{"formula": "Mo thermal ALD on Mo(321) (precursor: Mo(C5H5)2H2, reactant: O2)", "case": "doses: 10 Pa for 2 s then 100 Pa for 10 s, with 5 s purges", "xc": "a mean-field microkinetic model on optB88-vdW//rev-vdW-DF2 (worse than guessing on published processes)", "remark": "this model missed its lab check; every site acts as a step edge in the model; the precursor already loosens a ligand as it lands; the model has no sink for the precursor's carbon, so any that stays limits growth; saturation is unsure, as dense layers rebuild the surface; no growth of Mo, with solid MoO2 favoured; that may be false, as this functional puts deposition too far uphill", "net growth per cycle (GPC) of Mo at 100 °C [atoms/nm²]": 0.00}